Computed values

Q: What does harmonic transition-state theory on r2SCAN+rVV10//rev-vdW-DF2 give for the decomposition of surface-bound Ir(CH2CHCH2)3 to surface-bound Ir(CH2CHCH2)2(CH2CHCH) and H on Ir(111) with 5.0 coadsorbed O atoms per nm² (1.61 nm² cell) (remark: the same calculation in rev-vdW-DF2 missed its lab check on clean surfaces' barriers; the barrier may be far too high, as the top wasn't joined to the reactant; the barrier may be too low, as DFT didn't follow the whole path; no saddle, as the path falls straight to the products; may be too fast, as any rise to the separated fragments isn't counted)?
A: The log10 of the forward rate constant in s⁻¹ at 200 °C is 11.6, the log10 of the forward rate constant in s⁻¹ at 300 °C is 11.7 and the log10 of the forward rate constant in s⁻¹ at 400 °C is 11.9.

Q: What does harmonic transition-state theory on rev-vdW-DF2 give for the reaction HfCp2Cl2* → Hf(cyclo[CCHCHCHCH])CpCl2* + H* on Hf/N-terminated HfN(100) (remark: this method missed its lab check on barriers; the barrier may be too low, as DFT didn't follow the whole path)?
A: The log10 of the forward rate constant in s⁻¹ at 200 °C is 9.7, the log10 of the forward rate constant in s⁻¹ at 300 °C is 10.1, the log10 of the forward rate constant in s⁻¹ at 400 °C is 10.4, the log10 kb (s⁻¹ per site, unit coverages) at 300 °C is -5.4 and the log10 of the reaction probability per gas-surface collision at 300 °C is 0.0.